Calculated properties

H interstitial in amorphous In-Ga-Zn-O (In:Ga:Zn = 2:1:2), 161-atom sample no. 1; r2SCAN + transition-state theory (remark: a learned potential made the glass; not checked against measurements); proton-to-deuteron diffusion coefficient ratio at 100 °C 2.8; proton-to-deuteron diffusion coefficient ratio at 200 °C 2.2
amorphous In-Zn oxide (In:Zn = 1:5), O atom (bonded to 1 In and 3 Zn at 1.97 to 2.11 Å), defect-free, quenched sample 4; LAK on r2SCAN geometries (remark: such values missed their lab check; a learned potential made the glass); oxygen-17 quadrupolar coupling C_Q 3.04 MHz
diffusion of the pair of substitutional S and a vacancy on Ni sites along the Σ5 (310)[001] symmetric tilt grain boundary in fluorite NiSi2; PBEsol (remark: not checked against measurements; a path might leave an antisite behind; a lower path may exist); barrier height for diffusive migration along [001] 2.63 eV; barrier height for diffusive migration along [1-30] 2.69 eV
a-InGaZnO4 cooled at a rate of 3 × 10¹² K/s, O atom (bonded to 2 In and 2 Zn; 3.25 Å from the defect) at an O vacancy (charge +2; the missing O was bonded to 1 Ga and 2 Zn; nearest metals Zn at 2.1 Å, Ga at 2.1 Å, Zn at 2.9 Å, In at 2.9 Å and Ga at 3.1 Å); LAK on r2SCAN geometries (remark: such values missed their lab check; a learned potential made the glass; includes a lasting rearrangement of the glass); oxygen-17 quadrupolar coupling C_Q 2.65 MHz
HfO2 (space group Pca21), F on O's site next to a vacancy of O, charge 0, spin 1/2, on the O site with 3 Hf at a mean 2.10 Å and the O site with 4 Hf at a mean 2.18 Å, about C1 symmetry, nucleus: Hf with 6 O at 2.09 to 2.23 Å, 3.33 Å from the atom with the most spin; DD-PBE0 on HSE06 geometries (remark: hardly checked against measurements for such a metal; the electron may be partly the host's own; the orbital term is left out, and may be large; the isotropic part lacks core polarization); isotropic hyperfine coupling constant of ¹⁷⁷Hf -18.1 MHz; ¹⁷⁷Hf dipolar HFC A_dip (A∥ = A_iso + 2A_dip) 4.82 MHz
amorphous indium gallium zinc oxide with an atomic ratio of In:Ga:Zn = 4:1:1, O atom (bonded to 3 In; 3.03 Å from the defect) at an O vacancy (charge 0; the missing O was bonded to 4 In; nearest metals In at 1.9 Å, In at 2.2 Å, In at 2.3 Å, In at 2.7 Å and In at 3.9 Å); r²SCAN (remark: not checked against measurements; a learned potential made the glass; with the core hole its sign may differ); O 1s XPS binding energy shift (initial-state approximation) referenced to the mean of all O sites in the defect-free film -0.17 eV; initial-state contribution to the O 1s binding energy shift, referenced to the same atom with no defect present 0.11 eV
Rh in place of one Ta atom 4.6 Å below the Ta(110) surface; r2SCAN+rVV10 on rescaled rev-vdW-DF2 geometries (remark: the same calculation in rev-vdW-DF2 missed its lab check on pure metals); substitution energy E_sub (Rh on the Ta site, elemental solid reference states) -1.43 eV
SiH3Cl adsorbed on Si-terminated NbSi2(10-12) precovered with 7.8 CH3O per nm², 1.53 nm² cell; r2SCAN+rVV10//rev-vdW-DF2 (remark: the same calculation in rev-vdW-DF2 missed its lab check on clean surfaces; the surface itself rearranges; an adsorbed state may be short-lived; it may split as it lands); surface binding energy of the adsorbate, Eb (negative if bound) -0.25 eV
α-cristobalite SiO2(101) slab bearing 4.9 single silanols (≡Si-OH) per square nanometer of surface, band of the bend of OH bonded to Hf (the higher in wavenumber of 2 such; one mode per cell) at the reacting site before the step O-HfCl(OH)2* + H2O → O-Hf(OH)3* + HCl (earlier: HfCl4 binds at O-H and loses Cl as HCl, then H2O replaces the grafted group's Cl with OH, releasing HCl (twice)), 1.6 nm² cell; PBEsol (remark: such values missed their lab check in r2SCAN+rVV10; less sure, as it couples to atoms that were held); harmonic vibrational wavenumber ν̃ 731 cm^-1
non-crystalline Ga-Zn oxide of metal composition Ga:Zn = 1:5, Zn atom (bonded to 4 O at 1.92 to 2.02 Å), defect-free, quenched sample 3; LAK on r2SCAN geometries (remark: such values missed their lab check; a learned potential made the glass); electric quadrupole interaction constant C_Q(⁶⁷Zn) 19.9 MHz
ML WSe2, one impact of a neutral 35 eV Ar atom, incident along the normal, on a line that passes 0.51 Å from Se at the top and 1.48 Å from W 1.7 Å below the top, slab at 0 K, at the moment of the greatest force on the projectile; r2SCAN molecular dynamics (remark: one trajectory, not a mean); projectile force F_proj 63.0 eV/Å; rNN(projectile–Se) 1.50 Å; projectile depth below the topmost host atom (negative if above) -1.18 Å; E_kin of the projectile 6.49 eV
a-AlOF, ligand transfer F* + Zn(C2H5)2 → C2H5* + ZnF(C2H5), which hands C2H5 to a top Al atom (originally bonded to 4 F and 2 O), 1.39 nm² cell; r2SCAN+rVV10 (remark: this method missed its lab check on barriers; one site of one small amorphous model; the starting site has a lower form); Ea from the adsorbed state 0.88 eV; relative energy of the transition state, with the separated reactants as zero 0.09 eV; ETS − E_products(ads) 0.22 eV
reactant complex (RC) of the protolysis Ta(CH3O)2(OH)3(g) + H2O(g) → Ta(CH3O)(OH)4(g) + CH3OH(g), singlet; r2SCAN-D4//ωB97X-D3(BJ) (remark: not checked against measurements); ΔH(298 K) relative to separated reactants -43.6 kJ/mol
clean Si(100)-p(2×2) surface with asymmetric dimers, Cl atom (bonded to Si of the surface) of the adsorbed product of the step SiCl3* → SiCl2* + Cl* (earlier: Si2Cl6 dissociates at its bond to SiCl3; SiCl3 = trichlorosilyl), coverage 0.85 per nm²; r2SCAN ΔSCF on r2SCAN+rVV10 geometries (remark: its lab check passed, but had no case like this; the product may have lower forms); Cl 2p3/2 core ionization energy (relative to the vacuum level of the surface with no adsorbate, calibrated using one experimental peak) 204.00 eV
short-circuited Ru(0001)/ZrO2(111)/Ru(0001) capacitor with a polar Pca2_1 film, 6 cation planes thick, hcp Ru strained to fit the film, abrupt single-domain model, polarization counted from cubic fluorite, with 1/2 F added for each outermost cation at its top interface, polarized toward the top interface; LDA on r2SCAN+rVV10 geometries (remark: the same calculation in HSE06 missed its lab check; rough, as the potential in the film isn't linear; the film became distorted at an interface); n-type SBH (polarization away from the interface) 1.44 eV; electron barrier Φe at the interface with positive bound polarization charge 1.62 eV; hole barrier Φh at the interface with negative bound polarization charge 2.42 eV; p-type SBH (polarization into the interface) 2.24 eV
amorphous indium gallium zinc oxide with an atomic ratio of In:Ga:Zn = 1:3:2, Ga atom (bonded to 4 O; 1.93 Å from the defect) at an O vacancy (charge +2; the missing O was bonded to 2 Ga and 1 Zn; nearest metals Ga at 1.9 Å, Zn at 2.1 Å, Ga at 2.6 Å, Ga at 3.2 Å and Zn at 3.3 Å); r²SCAN (remark: not checked against measurements; a learned potential made the glass; without the cell's charged background, about 0.2 eV higher per unit of positive charge; with the core hole its sign may differ); Ga 1s XPS binding energy shift (initial-state approximation) referenced to the mean of all Ga sites in the defect-free film 0.55 eV; initial-state contribution to the Ga 1s binding energy shift, referenced to the same atom with no defect present 0.35 eV
ScAl (space group Pm-3m), Au migration by the vacancy mechanism, on Al's site, paired with a vacancy of Al; r²SCAN (remark: this method missed its lab check; the whole cell distorts, so it may depend on the cell's size; an upper bound); Ea for diffusion at constant cv 2.57 eV
V_P-F complex near the interface of Al2O3 on In-terminated InP(001), 2.0 Å into the InP from interface 1, the upper cation-terminated (001) face of InP against Al2O3; HSE06 (remark: one site in one model; its depth differs with its charge; this method missed its lab check); P-31 Fermi contact hyperfine constant A_iso of the most spin-polarized atom, charge state +1 163.5 MHz
(0001)-oriented wurtzite Al0.67Sc0.33N between short-circuited titanium-terminated TiN(111) electrodes, 8 cation planes thick, ordered alloy with zigzag chains of the rarer cation, rock-salt TiN strained to fit the film, single domain, with 1/3 O added for each outermost cation at its top interface, polarized toward the top interface, at the interface that the polarization points away from; r2SCAN+rVV10 (remark: not checked against measurements; the electrode is strained by up to 5.6%); number of contacts per unit area between film N and electrode Ti atoms 25.3 per nm²; minimum distance between N in the film and Ti in the electrode 2.22 Å; mean separation of film N and electrode Ti atoms in contact across the interface 2.30 Å; number of contacts per unit area between film Al and electrode Ti atoms 14.5 per nm²; minimum distance between Al in the film and Ti in the electrode 2.63 Å; mean separation of film Al and electrode Ti atoms in contact across the interface 2.87 Å
molybdenum phosphide (space group P-6m2), Pt_i diffusion; RPBE on r2SCAN geometries (remark: not checked against measurements); barrier to migration parallel to the (001) plane 1.81 eV; migration energy for three-dimensional diffusion 1.85 eV; dissolution energy of Pt at the rate-limiting saddle point (reference: bulk platinum) 7.10 eV
rutile germanium dioxide, (As_Ge–As_Ge) defect complex, charge +1, spin 1/2, about C2v symmetry, nucleus: As with 6 O at 1.88 to 2.01 Å, part of the defect and with the most spin; HSE06 (remark: this charge is never the stable one); arsenic-75 quadrupolar coupling constant CQ -31.2 MHz; ηQ 0.35; integrated spin magnetization in the atom's Voronoi volume 0.288 electrons; integrated s spin density inside the atomic PAW sphere 0.308 electrons; p-orbital spin population in the atom's PAW sphere 0.001 electrons; d contribution to the site's PAW-sphere spin magnetisation -0.002 electrons
TS2 for H3O⁺-promoted hydrolytic cleavage of the Si–O bond of Si(OH)2F–OSi(OH)3, a cluster model of SiO2, in water, 6 further explicit waters, etchant at 1 mol/L, associative path; at this point: H transfer; B3LYP-D4/C-PCM; d(Si–O) for the bond to the leaving group 1.854 Å; unsigned wavenumber of the imaginary mode 367 cm^-1
gaseous SiF2(NEt2), name: (diethylamido)difluorosilicon; binary-encounter-Bethe (BEB) theory on G0W0 levels//ωB97X-D3(BJ) (remark: not checked against measurements); Maxwell-averaged electron ionisation rate coefficient ⟨σv⟩ at Te = 2 eV 3.7e-16 m³/s; Maxwell-averaged electron ionisation rate coefficient ⟨σv⟩ at Te = 3 eV 2.9e-15 m³/s; Maxwell-averaged electron ionisation rate coefficient ⟨σv⟩ at Te = 5 eV 2e-14 m³/s; Maxwell-averaged electron ionisation rate coefficient ⟨σv⟩ at Te = 10 eV 1.1e-13 m³/s
amorphous indium gallium zinc oxide with an atomic ratio of In:Ga:Zn = 10:1:1, O atom (bonded to 2 In and 1 Ga; 3.31 Å from the defect) at an O vacancy with one H 2.3 Å away (charge -1; as H on metal; the missing O was bonded to 3 In; the metals nearest to the vacant site are In at 1.5 Å, In at 1.9 Å, In at 2.3 Å, In at 3.1 Å and In at 3.5 Å); r²SCAN (remark: not checked against measurements; a learned potential made the glass; it may ionize in a larger cell; metals trap two of the electrons, and in HSE06 such forms are almost never as stable as charge +1; without the cell's charged background, about 0.2 eV higher per unit of positive charge; with the core hole its sign may differ); O 1s XPS binding energy shift (initial-state approximation) referenced to the mean of all O sites in the defect-free film -0.24 eV; initial-state contribution to the O 1s binding energy shift, referenced to the same atom with no defect present -0.14 eV